Calculated properties

| crystal | symmetry | lab value | functional | remark | heat of formation [eV per atom] |
|---|---|---|---|---|---|
| α-gallia | - | Ga2O3 (C2/m): formation enthalpy = -1089 kJ/mol (298.15 K) | PBE | - | -1.81 |
| orthorhombic Ge5Si7 | No. 25 | - | AM05 | doubtful: it includes the strain energy of another functional's geometry | 0.02 |
| monoclinic Mg2CdZn3O6 | No. 8 | - | PBE | doubtful: it includes the strain energy of another functional's geometry | -1.73 |
| cubic TaSi2 (tantalum disilicide) | No. 225 | TaSi2 (P6222): formation enthalpy = -119.2 kJ/mol, or -0.4118 eV/atom (298 K) | r²SCAN | doubtful: it includes the strain energy of another functional's geometry | 0.48 |
| rhombohedral AlBNAs | No. 160 | - | PET-MAD-S 1.6 (machine-learned potential) | - | -0.65 |
| orthorhombic Ag2InSn | No. 65 | - | PET-MAD-S 1.6 (machine-learned potential) | - | 0.07 |
| tetragonal MgTa2O6 (magnesium ditantalate) | No. 113 | - | r²SCAN | doubtful: it includes the strain energy of another functional's geometry | -3.11 |
| rhombohedral Li2Co3SbO8 | No. 166 | - | PBEsol | - | -1.52 |